DFT results

When Os on Si's site in α-quartz SiO2 (space group P3221) (charge +1, spin 1/2, about C2 symmetry, nucleus: Os with 4 O at 1.80 to 1.83 Å, part of the defect and with the most spin) is calculated with DD-PBE0 on HSE06 geometries (remark: transition-metal guests' couplings missed their lab check; much of the isotropic part may be the PAW potential's error; the PAW potential made test molecules' isotropic parts too large; the orbital term is left out, and may be large; the isotropic part lacks core polarization), the isotropic part of the ¹⁸⁹Os hyperfine tensor is -590 MHz. We ran PBEsol on HSE06 geometries on osmium incorporated on the gallium sublattice (OsGa) in indium gallium zinc oxide (space group P2/m) (Ga and Zn ordered in rows, charge +3, spin 1, about Cs symmetry, nucleus: Os with 5 O at 1.76 to 2.06 Å, part of the defect and with the most spin) (remark: transition-metal guests' couplings missed their lab check; much of the isotropic part may be the PAW potential's error; the PAW potential made test molecules' isotropic parts too large; the orbital term is left out, and may be large; the isotropic part lacks core polarization) and found that its isotropic part of the ¹⁸⁹Os hyperfine tensor is -192 MHz.